compound & space group & system & method & result \\
\hline
InGaO3 & P6_1 & - & r2SCAN meta-GGA & D_calc 4.869 g/cc; nearest-neighbor distance averaged over all atoms 1.887 angstrom; a-axis length 6.008 angstrom; c lattice constant 15.22 angstrom; average O-site bond length (3 nearest neighbors) 2.009 angstrom \\
thiospinel nickel cobalt sulfide & - & -1% biaxial strain in the (001) plane & r2SCAN meta-GGA & D_calc 5.104 g/cc; nearest-neighbor distance averaged over all atoms 2.171 angstrom; smallest first-neighbour distance of nickel 2.146 angstrom; first-shell Ni bond distance (max.) 2.146 angstrom; lattice strain perpendicular to the (001) planes 0.863 % \\
Hf4WSe6Te4 & P3m1 & - & r2SCAN+rVV10 & D_calc 7.891 g/cc; nearest-neighbor distance averaged over all atoms 2.696 angstrom; a-axis length 3.763 angstrom; c lattice constant 32.30 angstrom; average W-site bond length (6 nearest neighbors) 2.685 angstrom \\
PbMgSSe & R3m & R3m order with 50% unlike pairs & HSE06 hybrid DFT & D_calc 6.103 g/cc; nearest-neighbor distance averaged over all atoms 2.776 angstrom \\
Bi5SnS5 & C2/m & - & r2SCAN meta-GGA & D_calc 7.097 g/cc; nearest-neighbor distance averaged over all atoms 2.786 angstrom; a-axis length 13.25 angstrom; unit cell dimension b 5.926 angstrom; c lattice constant 8.267 angstrom; angle between the a and c axes of the conventional cell 107.4 deg \\
CsVN2 & Fd-3m & -0.5% uniaxial strain along [110] & HSE06 hybrid DFT & D_calc 4.968 g/cc; nearest-neighbor distance averaged over all atoms 2.198 angstrom; smallest first-neighbour distance of nitrogen 1.790 angstrom; first-shell N bond distance (max.) 1.793 angstrom; average lateral strain 0.151 % \\
NbIrCuAl & P4/nmm & - & r2SCAN meta-GGA & D_calc 10.89 g/cc; nearest-neighbor distance averaged over all atoms 2.605 angstrom \\
ZrNbGaC & P-6m2 & P-6m2 order with 0% unlike pairs & r2SCAN meta-GGA & D_calc 7.035 g/cc; nearest-neighbor distance averaged over all atoms 2.399 angstrom; a-axis length 3.246 angstrom; c lattice constant 27.51 angstrom \\
NbMoWReSe8 & Pmm2 & - & r2SCAN+D3(BJ) & D_calc 8.028 g/cc; nearest-neighbor distance averaged over all atoms 2.524 angstrom; a-axis length 3.362 angstrom; unit cell dimension b 12.66 angstrom; c lattice constant 5.784 angstrom; average Nb-site bond length (6 nearest neighbors) 2.569 angstrom \\
Sb2SeO6 & Ccce & - & DFT (PBEsol) & D_calc 5.943 g/cc; nearest-neighbor distance averaged over all atoms 1.924 angstrom; a-axis length 5.565 angstrom; unit cell dimension b 15.04 angstrom; c lattice constant 5.589 angstrom; average Sb-site bond length (8 nearest neighbors) 2.433 angstrom \\
Pt2In & P6_3/mmc & - & r2SCAN meta-GGA & D_calc 16.53 g/cc; nearest-neighbor distance averaged over all atoms 2.694 angstrom; a-axis length 4.548 angstrom; c lattice constant 5.664 angstrom; average In-site bond length (11 nearest neighbors) 2.858 angstrom \\
In4B3N2As5 & R3m & - & r2SCAN meta-GGA & D_calc 6.031 g/cc; nearest-neighbor distance averaged over all atoms 2.224 angstrom; a-axis length 3.146 angstrom; c lattice constant 86.20 angstrom; avg. 1NN shell distance (B site) 1.902 angstrom \\